Simulation summary

amorphous SiO2 surface with an OH density of 4.1 nm⁻², reaction O-H* + HfI4 → O-HfI3* + HI at a full inhibitor layer of acetic acid (bound by AcOH + OH* → C2H3O2* + H2O; 3.4 per nm²), less one molecule per cell,, surface cell area 1.45 nm² by ωB97M-V//r2SCAN+rVV10 (remark: not checked against measurements; an unconfirmed saddle; one patch of a glass that a learned potential made; the slab has a lower form) → transition-state energy relative to the separated reactants -0.83 eV, E_TS − E_IS, with the adsorbed state as initial state (IS) 0.76 eV, change in transition-state energy due to the inhibitor (inhibited − uninhibited, most favorable site on each) 0.00 eV
amorphous Si3N4 surface with 4.3 NH2 nm⁻² and 4.3 NH nm⁻², reaction N-H* + WOCl4 → N-WCl4(OH)*, surface cell area 1.16 nm² by ωB97M-V//r2SCAN+rVV10 (remark: r2SCAN+rVV10 missed its lab check on barriers; its edge-sharing tetrahedra may be unusually reactive; one patch of a glass that a learned potential made; other bonds change too; the slab has a lower form) → transition-state energy relative to the separated reactants -0.56 eV
amorphous HfO2 surface with an OH density of 6.7 nm⁻², reaction Hf(NMe2)4 → HfC8H24N4(H)* (in which the surface's O-H bond parts, with what it took from the surface in brackets; Hf(NMe2)4 = tetrakis(dimethylamido)hafnium) at a full inhibitor layer of ethanethiol (bound by EtSH + OH* → C2H5S* + H2O; 3.3 per nm²), surface cell area 1.19 nm² by rev-vdW-DF2//r2SCAN+rVV10 (remark: not checked against measurements; an unconfirmed saddle; one patch of a glass that a learned potential made) → transition-state energy relative to the separated reactants -0.53 eV, E_TS − E_IS, with the adsorbed state as initial state (IS) 0.15 eV, change in transition-state energy due to the inhibitor (inhibited − uninhibited, most favorable site on each) 1.35 eV
amorphous Al2O3 surface with an OH density of 7.2 nm⁻², reaction O-H* + MoO2Cl2 → O-MoO2Cl* + HCl at a full inhibitor layer of butylamine (bound by BuNH2 + OH* → C4H10N* + H2O; 3.6 per nm²), less one molecule per cell,, surface cell area 1.11 nm² by rev-vdW-DF2//r2SCAN+rVV10 (remark: not checked against measurements; an unconfirmed saddle; one patch of a glass that a learned potential made; the slab has a lower form) → transition-state energy relative to the separated reactants -0.37 eV, E_TS − E_IS, with the adsorbed state as initial state (IS) 0.69 eV